Task: estimate the DFT (PBE) result for VCr2Sn (space group Ama2, no. 40).
Answer: density of states at the Fermi level 0.432 states/eV per atom